DFT results

| formula | symmetry | case | method | remark | result |
|---|---|---|---|---|---|
| alpha-quartz O2Si | - | Sn_Si-F_i associate, most stable configuration of each charge state | r2SCAN | the supercell may bias an open shell's anisotropy; not checked against measurements | slope of the formation energy with tensile biaxial strain in the (001) plane (charge 0) -162 meV/%; slope of the formation energy with tensile strain under uniaxial stress along [100] (charge 0, minimum over orientations) -90 meV/%; slope of the formation energy with tensile strain under uniaxial stress along [100] (charge 0, maximum over orientations) -45 meV/% |
| amorphous Al2O3 layer between (001)-oriented TiN electrodes | - | Ti atom (bonded to 5 N at 2.02 to 2.21 Å; 2.2 Å from the defect's centre; in the electrode's outer plane) at an O vacancy (2.2 Å into the amorphous Al2O3 from the electrode's outer plane) in a stack | r2SCAN ΔSCF | atoms' shifts narrowly missed their lab check; one small model of the interface; the stack has a lower, rebuilt form | core-level Ti 2p binding-energy shift (relative to the same atom without the defect) -0.06 eV |
| monoclinic HfO2 | - | Ta_Hf-N_i associate, charge +1, spin 1/2, about C1 symmetry, nucleus: N with 1 O at 1.34 Å, 1 Ta at 2.10 Å and 2 Hf at 2.20 to 2.44 Å, part of the defect and with the most spin | r2SCAN on HSE06 geometries | this charge is never the stable one | quadrupole coupling eQVzz/h of ¹⁴N -4.76 MHz; net spin on the atom (in its Voronoi cell) 0.525 electrons |
| amorphous In-Ga oxide (In:Ga = 1:5) | - | Ga atom (neighbours O at 1.85, 1.87 and 1.89 Å; H at 1.56 Å; nearest metal Ga at 3.05 Å; 1.56 Å from the defect) at an O vacancy holding one H (charge -1; as H on metal; the missing O was bonded to 1 In and 2 Ga; nearest metals Ga at 1.7 Å, In at 1.8 Å, Ga at 2.2 Å, Ga at 3.2 Å and Ga at 3.3 Å) | r2SCAN ΔSCF | not checked against measurements; a learned potential made the glass; metals trap two of the electrons, and in HSE06 such forms are almost never as stable as charge +1; without the cell's charged background, about 0.2 eV higher per unit of positive charge | core-level Ga 2p binding-energy shift (relative to its element's mean in the defect-free film) -0.01 eV |
| gaseous YCpH | - | name: (cyclopentadienyl)hydridoyttrium | ωB97M-V//ωB97X-D3(BJ) | not checked against measurements | adiabatic electron affinity 0.63 eV |
| reactant complex of the gas-phase protolysis WOCl4 + CH3C(O)OH → WO(CH3C(O)O)Cl3 + HCl | - | multiplicity = 1 | r2SCAN-D4//ωB97X-D3(BJ) | not checked against measurements | enthalpy at 298 K relative to the separated reactants -78.0 kJ/mol |
| Be at the Σ3 (111)[1-10] symmetric tilt grain boundary in fcc Cu | - | one solute atom per 0.66 nm² | r2SCAN | not checked against measurements | free-surface segregation energy from a substitutional site in bulk Cu (negative if bound) (solute left where the cleavage finds it) 0.10 eV |
| Ni(C2H4)Cl adspecies on the Al termination of NiAl(100) | - | - | RPBE//rev-vdW-DF2 | the same calculation in rev-vdW-DF2 missed its lab check | formation energy (against Ni(s), CH4(g), HCl(g) and H2(g)) -0.47 eV |
| diamond (C) | - | B_C-N_C associate, charge -1, spin 1/2, about Cs symmetry, nucleus: C with 4 C at 1.53 to 1.54 Å, 3.74 Å from the atom with the most spin, mean of 2 alike | r2SCAN on HSE06 geometries | in a test radical the isotropic part was over 25% off the all-electron value | isotropic ¹³C hyperfine coupling a 14.5 MHz; axial ¹³C hyperfine coupling b (A∥ = a + 2b) 1.11 MHz |
| α-Al2O3 | R-3c | C on Al's site next to C on O's site, charge 0, spin 1/2, about C1 symmetry, nucleus: O with 1 C at 1.36 Å and 3 Al at 1.93 to 2.23 Å, 2.36 Å from the atom with the most spin | HSE06 | - | principal ¹⁷O hyperfine value (smallest in size) -9.70 MHz; principal ¹⁷O hyperfine value (middle in size) -11.8 MHz; principal ¹⁷O hyperfine value (largest in size) -26.1 MHz; core-polarization part of the isotropic ¹⁷O hyperfine coupling 2.79 MHz |
| A-La2O3 | - | Ge_La-O_i associate, charge 0, spin 1/2, about C1 symmetry, nucleus: La with 7 O at 2.36 to 2.72 Å, 2.63 Å from the atom with the most spin | r2SCAN on HSE06 geometries | this charge is never the stable one; the isotropic part lacks core polarization | isotropic ¹³⁹La hyperfine coupling a -11.8 MHz; axial ¹³⁹La hyperfine coupling b (A∥ = a + 2b) -1.13 MHz |
| 4H-SiC (P63mc) with Cd on 1.56% of the C sites (7.6×10²⁰ cm⁻³) | - | periodic array of neutral dopants, site beside 4 Si (hexagonal), at the undoped r2SCAN lattice, site symmetry 3m, no spin-orbit coupling | r2SCAN | not checked against measurements | band velocity relative to the undoped band's (corrected for the array's band folding, valence band, at the level that one hole per dopant would reach) 0.92; spectral weight kept by the unfolded band (valence band, at the level that one hole per dopant would reach) 85 %; share of the band on Cd (valence band, at the level that one hole per dopant would reach) 0.3 %; share of the band on the replaced atom before doping (valence band, at the level that one hole per dopant would reach) 1.2 % |
| trisilylamine adsorbed on β-Si3N4(0001) with 6.0 OH and 6.0 NH per nm² | - | intact molecule, surface coverage 0.67 nm^-2 | r2SCAN+rVV10 | not checked against measurements; the surface is metastable, as it has a lower form | adsorption energy (negative if bound) -0.56 eV |
| amorphous In-Zn oxide (In:Zn = 1:2) | - | In atom (bonded to 4 O and 1 H; to 5 O without the defect; 1.86 Å from the defect) at an O vacancy holding two H (charge 0; as two H on metals; the missing O was bonded to 2 In and 1 Zn; nearest metals Zn at 1.8 Å, In at 1.9 Å, In at 2.4 Å, In at 3.1 Å and Zn at 3.6 Å) | LAK on r2SCAN geometries | such values missed their lab check, which had only other elements; a learned potential made the glass | quadrupole coupling C_Q of ¹¹⁵In -97 MHz |
| 3C-CSi | F-43m, no. 216 | Au_Si, net magnetization 2 μB (q = -1), 1 μB (q = -2) | HSE06 | the spin is unsure; such values missed their lab check | relaxation energy (charge -1, from the geometry of charge -2) 0.25 eV; Huang Rhys factor (charge -1, from the geometry of charge -2) 4.8; effective phonon energy (charge -1, along the -1/-2 configuration coordinate) 40 meV; relaxation energy (charge -2, from the geometry of charge -1) 0.25 eV; Huang Rhys factor (charge -2, from the geometry of charge -1) 4.7; effective phonon energy (charge -2, along the -1/-2 configuration coordinate) 41 meV |
| the transition state for diffusion of F into the Co/Si-terminated CoSi(100) surface | - | 1.3 F atoms/nm², between its most stable site up to 2.15 Å deep and that 2.15 to 4.3 Å deep | rev-vdW-DF2 | the saddle leads to a state with a displaced host atom | vibrational frequency of F in the fixed host (lower of two modes across the path) 219 cm⁻¹; vibrational frequency of F in the fixed host (higher of two modes across the path) 529 cm⁻¹ |
| solid Bi(iPr)3 | - | molecular crystal, space group Pc, 2 formula units per primitive cell | r2SCAN-D4//rev-vdW-DF2 | the same calculation in rev-vdW-DF2 missed its lab check on differences between like compounds; melting and decomposition are ignored; this method overstates metal-organics' vapor pressures, on average over tenfold; the crystal's vibrations may need more k-points | log10 of the vapor pressure in Pa (-25 °C) 0.9; log10 of the vapor pressure in Pa (25 °C) 3.4; log10 of the vapor pressure in Pa (75 °C) 5.3; sublimation temperature at a vapor pressure of 1 Torr 270 K |
| gaseous Fe(C6H6)(C4H6) | - | name: (benzene)(butadiene)iron | B2GP-PLYP-D3(BJ)//ωB97X-D3(BJ) | not checked against measurements; the double hybrid and the other functionals disagree; spin-contaminated; the ion is at best metastable | adiabatic electron affinity -1.24 eV; anion vertical detachment energy 2.01 eV |
| product complex of the gas-phase protolysis Mo((CH3)3CN)2(N(CH3)2)2 + CH3OH → Mo((CH3)3CN)2(N(CH3)2)(CH3O) + HN(CH3)2 | - | multiplicity = 1 | ωB97X-D3(BJ) | - | entropy at 298 K and 1 bar relative to the separated reactants -188.4 J/(mol K); total Hirshfeld charge on the first reactant's atoms 0.14 e |
| bulk ZnSe (F-43m) in which 3.12% of the selenium sites are occupied by bromine (impurity density 6.9×10²⁰ cm⁻³) | - | periodic charge-neutral doping, pristine r2SCAN lattice constants, SOC not included | LAK on r2SCAN geometries | not checked against measurements | shift of the valence band edge on doping (aligned at the host's cores) -0.063 eV; spectral weight kept by the valence band edge 97 %; share of the valence band edge on Br 0.8 %; shift of the conduction band edge on doping (aligned at the host's cores) -0.071 eV; spectral weight kept by the conduction band edge 99 %; share of the conduction band edge on Br 1.2 % |
| cleavage of adsorbed SiCl4 to adsorbed SiCl3 plus adsorbed Cl on Ru/Si-terminated CsCl-type RuSi(110) precovered to 6.2 CO per nm² | - | surface cell area 0.97 nm² | RPBE//rev-vdW-DF2 | DFT didn't follow the whole path; the clean surface's value is doubtful | energy of the transition state less that on the clean surface, both relative to the gas 1.03 eV |
| aqueous conversion of [La(SO4)2(H2O)7]⁻ (capped square antiprismatic, singlet, ligand bound by 2 sulfuryl O) to [La(SO4)2(H2O)5]⁻ (capped trigonal prismatic, singlet, ligand bound by 2 sulfuryl O) | - | balanced by liquid water; ligand, in any protonation state: sulfate | PBE0-D3(BJ)/SMD//B3LYP-D4 with no outer waters | not checked against measurements | standard Gibbs energy change at 25 °C -12.9 kJ/mol |
| dissociative electron capture by gaseous CuCl(NH3) to form atomic chlorine and Cu(NH3)⁻ (a loose cluster of fragments) | - | - | PBE0-D3(BJ)//ωB97X-D3(BJ) | not checked against measurements | thermochemical threshold energy at 0 K 4.06 eV |
| an O vacancy with 2 N in place of 2 O beside it near the interface of amorphous SiO2 on amorphous InGaZnO4 (model 2) | - | 3.2 Å into the amorphous InGaZnO4 from interface 1 | HISS | one site in one model; the glass itself may hold the carrier; involves a charge at which two N have bonded as N2 or its anion; the defect moves or rebonds away from this site; a nearby site is lower; a lower state of another sort isn't counted; includes a wider rearrangement of the stack; an unsure charge correction; the same calculation in HSE06 missed its lab check | transition level above valence band of amorphous InGaZnO4 (+6/0) 3.15 eV |